## Sc<sub>2</sub>Ta<sub>3</sub>Ge<sub>4</sub> [No. 62]
PBEsol results
intrinsic resistivity at 300 K: 74 uOhm cm

## Zr<sub>3</sub>Ta<sub>2</sub>Ga<sub>3</sub>C [No. 193]
r2SCAN results
intrinsic resistivity at 300 K: 77 uOhm cm